DFT results

amorphous In-Zn-O with In:Zn = 2:1, Zn atom (bonded to 4 O at 1.94 to 2.07 Å), pristine structure from quench run 3 / DFT (r2SCAN) (remark: such values missed their lab check; a learned potential made the glass) / ⁶⁷Zn C_Q 9.5 MHz / EFG asymmetry parameter η 0.87
reaction Pt(CH3)3(Cp)* → Pt(CH2)(CH3)2(Cp)* + H* on Pt(111) / harmonic transition-state theory on r2SCAN+rVV10//rev-vdW-DF2 (remark: the same calculation in rev-vdW-DF2 missed its lab check on barriers; an adsorbate's ring lies on the surface, and has nearly left its metal) / log10 of the reverse rate coefficient in s⁻¹ per surface site at 300 °C, for unit coverages of the reacting species -10.8
zinc-blende InP [F-43m], C migration by the interstitial mechanism, path: the lowest for long-range travel, charge 0 / hybrid DFT (HSE06) (remark: a change of spin could lower the barrier; the same calculation in r2SCAN missed its lab check) / migration volume ΔVm = ∂Em/∂P -1.5 Å3 / minimum ∂Em/∂ε_biax over orientations, (001) plane, tensile strain positive -35 meV/% / strain derivative of the migration barrier for biaxial strain in the (001) plane (tensile positive), maximum over orientations 89 meV/% / lower limit over orientations of the slope of hopping barrier versus tensile strain, uniaxial loading along [110] -47 meV/% / upper limit over orientations of the slope of hopping barrier versus tensile strain, uniaxial loading along [110] 50 meV/%
Ti2AlC [P6_3/mmc], brittle cleavage parallel to the (10-10) crystallographic plane, Mₙ₊₁AXₙ (MAX) phase / DFT (r2SCAN) (remark: this method missed its lab check; r2SCAN probably overstates the clean faces' magnetism; leaves out plastic flow and lattice trapping) / Griffith fracture toughness K_Ic (min. over crack front orientations) 1.12 MPa m^0.5 / highest mode-I Griffith critical stress intensity KG among all crack-front directions 1.14 MPa m^0.5
Al(100) slab, initially bare, with Br surface coverage of 6.3 atoms per square nanometre, reaction 1/2 Br2(g) → Br(surface), 1.27 nm² supercell / r2SCAN+rVV10 (remark: this method missed its lab check; a rebuilt layer, which a real surface needn't reach) / mean reaction energy between zero coverage and this coverage -2.03 eV / avg. reaction energy, initial coverage 3.1 nm⁻², final coverage as stated -2.02 eV
amorphous In-Ga-O with In:Ga = 2:1, O atom (neighbours Ga at 1.97 Å (which has 5 O), In at 2.17 Å (6 O), Ga at 2.18 Å (5 O), In at 2.19 Å (7 O)), quenched structure 5, no defects, broadening of 1 eV, energy axis shifted so the ZnO peak matches experiment / r2SCAN with a full core hole (remark: not checked against measurements; a learned potential made the glass) / cross section at the 1st of 2 maxima in the O K-edge NEXAFS spectrum 1.11 Mb / σ_abs at O K-edge peak 2 of 2 0.70 Mb
PtAl2 [Fm-3m], S migration by the interstitial mechanism, at rest S takes a site of Pt and pushes that atom out, under 1 bar of S2, as if the solution stayed dilute and no compound formed / PBEsol + harmonic transition-state theory on rescaled r2SCAN geometries and vibrations (remark: not checked against measurements; the lowest interstitial has a host atom off its site, which may take a high barrier to reach; in the undisturbed crystal it would dissolve less, bind to vacancies much more strongly and perhaps move faster; beyond the dilute limit, so only a formal value) / log10 permeability in atoms/(m·s) at 100 °C 1.5 / log10 permeability in atoms/(m·s) at 400 °C 8.8 / log10 permeability in atoms/(m·s) at 800 °C 12.2
Ti2AlN [P6_3/mmc], interstitial platinum diffusion / DFT (r2SCAN) / magnetic moment of Pt at the transition state 0 μB / relaxation volume at the saddle point 14.5 Å3 / shortest Pt–Al separation in the transition-state geometry 2.27 Å / shortest Pt–Ti separation in the transition-state geometry 2.54 Å
PtSi [Pnma], freestanding (001) thin film (t = 1.79 nm), 24 atomic layers, Si termination top and bottom, bulk-truncated d12(Si–Pt) = 0.66 Å / PBEsol + non-self-consistent spin-orbit coupling on rescaled r2SCAN geometries / g(EF), electronic density of states per atom at the Fermi level 0.253 states/(eV atom)
amorphous Ga-Zn-O with Ga:Zn = 2:1, O atom (bonded to 2 Ga and 1 Zn at 1.84 to 2.01 Å), pristine structure from quench run 7 / DFT (r2SCAN) (remark: such values missed their lab check; a learned potential made the glass) / electric quadrupole coupling constant C_Q of the O-17 nucleus 5.57 MHz / EFG asymmetry parameter η 0.48
amorphous In-Ga-Zn oxide (In:Ga:Zn = 2:1:2), O atom (bonded to 3 In and 1 Zn; 2.78 Å from the defect) at an O vacancy with one H 2.2 Å away (charge -1; as H on metal; the missing O was bonded to 3 In and 1 Ga; the metals nearest to the vacant site are Ga at 1.6 Å, In at 2.2 Å, In at 2.5 Å, In at 2.5 Å and Ga at 3.4 Å) / DFT (r2SCAN) (remark: such values missed their lab check; a learned potential made the glass; it may ionize in a larger cell; metals trap two of the electrons, and in HSE06 such forms are almost never as stable as charge +1) / electric quadrupole coupling constant C_Q of the O-17 nucleus -2.14 MHz / EFG asymmetry parameter η 0.30
t-HfO2:In (P42/nmc) with 6.25% In on the cation sublattice and 1.56% charge-compensating V_O on the O sublattice, Hf30In2O63 SQS supercell, one configuration, matched to the polar phase's (001) plane at -2% biaxial strain, own lowest-energy orientation / r2SCAN+rVV10 (remark: this method missed its lab check; the tetragonal cell is distorted, and is tetragonal only on average) / energy above the polar Pca2_1 film 45.0 meV per formula unit
theta-Al2O3, Va_O, 3-fold Al-coordinated O site, mean distance 1.83 Å, total magnetic moment 0 μB for q = +2 and 1 μB for q = +1 / HISS (remark: one charge is never the lowest (negative U); such values missed their lab check) / Franck–Condon energy EFC in final charge state +2, from the ground-state geometry of initial charge state +1 2.61 eV / Franck–Condon energy EFC in final charge state +1, from the ground-state geometry of initial charge state +2 2.37 eV
InN, La_In, charge state q = 0 / r2SCAN + T-matrix (remark: not checked against measurements) / lowest resonant phonon-scattering frequency, sharp or broad, from the scattering phase shifts 2.1 THz
CH3CCH2* → CH3CCH* + H* on the Al-terminated NiAl(100) surface / rev-vdW-DF2 (remark: not checked against measurements) / reaction energy for separately adsorbed reactants and products -0.35 eV
adsorption system of ClF3 on hydroxylated HfO2(001) (monoclinic phase), 7.6 bridging OH nm^-2, associative (non-dissociative) adsorption at 0.95 nm⁻² / HSE06-D3//r2SCAN+rVV10 (remark: not checked against measurements; partly dissociated, with a bond stretched by over 18%; at best metastable, as a reacted form is lower in r2SCAN+rVV10) / adsorption energy, negative when adsorption is favourable -0.96 eV